Computed values

Formula, Symmetry, System, Functional, max. principal RI (λ = 1550 nm)
monoclinic Zn₆Ga₂Sb₄Te₅, P2₁, "gap: HSE06, wavelength: 1550, height: 310", "r2SCAN+rVV10 with the gap of HSE06, with independent particles", 3.23
rhombohedral YAgZnTe₃, R3m, -, "r2SCAN with the gap of HSE06, with independent particles", 2.90
triclinic Ag₃CuZn₄Ge₂Si₂Te₁₂, P1, -, "r2SCAN with the gap of HSE06, with independent particles", 3.11
CdI2-type SiS₂, P3̄m1, -, "r2SCAN with the gap of HSE06, with independent particles", 2.71
monoclinic YAsO₃, P2₁/c, "gap: HSE06, wavelength: 1550, height: 310", "r2SCAN+rVV10 with the gap of HSE06, with independent particles", 2.06
c-BAs, -, -, "r2SCAN with the gap of HSE06, with independent particles", 2.92
trigonal WAsS₂, P3, -, "r2SCAN+rVV10 with the gap of HSE06, with independent particles", 3.46
trigonal Ge₂W₂Mo₃N₄Te₆S₂, P3, -, "r2SCAN with the gap of HSE06, with independent particles", 3.60
2H-SnS2, P-3m1, -, "r2SCAN with the gap of HSE06, with independent particles", 2.74
hexagonal CrN₂H₂, P6₃/mmc, -, "r2SCAN+rVV10 with the gap of HSE06, with independent particles", 3.84
monoclinic BeAs₂, C2/c, -, "r2SCAN with the gap of HSE06, with independent particles", 3.40
2H-WSeS, P63mc, -, "r2SCAN+rVV10 with the gap of HSE06, with independent particles", 3.67
trigonal OsBeGe, P3₁12, -, "r2SCAN with the gap of HSE06, with independent particles", 4.47
monoclinic In₂Te₃Se₂, C2/m, -, "r2SCAN+rVV10 with the gap of HSE06, with independent particles", 4.00
trigonal CdGeTeSe, P3m1, -, "r2SCAN+rVV10 with the gap of HSE06, with independent particles", 3.62
trigonal Hg₃Mo₈Se₁₆, P3̄m1, -, "r2SCAN+rVV10 with the gap of HSE06, with independent particles", 3.82